Zn2WO4 (C2/c, monoclinic) was studied in GW (G0W0@r2SCAN), where its calculated E_g (direct) equals 2.31 eV, its quasiparticle renormalization factor Z at the VBM equals 0.76, its QP weight at the CBM equals 0.75, its calculated band gap with SOC equals 2.22 eV and its calculated spin-orbit-corrected direct band-gap energy equals 2.26 eV. C10H24Br3HgN (P-1) was studied in hybrid DFT (HSE06), where its calculated E_g (direct) equals 3.98 eV, its calculated band gap with SOC equals 3.90 eV and its calculated spin-orbit-corrected direct band-gap energy equals 3.90 eV.